First-principles data

crystal  case  theory  remark  increase in infrared intensity per cell (equivalent single line of the same height) [km/mol]
low-cristobalite SiO₂(101) (single-silanol coverage: 4.9 nm⁻²)  gain peak (mostly the free O-H stretch of hydrogen-bonded OH2 bonded to La) in the infrared difference spectrum (after less before, reacting groups only, field normal to the surface, 20 cm-1 line width) of the step La-O-H* + Hf(NMe2)4 → La-O-Hf(NMe2)3* + HNMe2 (earlier: LaCp3 binds at O-H and loses Cp as CpH, then H2O replaces the grafted group's Cp with OH, releasing CpH (twice)), in-plane cell area of 1.6 nm²  r²SCAN+rVV10  not checked against measurements; other bonds also changed, which the equation doesn't show; the product may have lower forms  19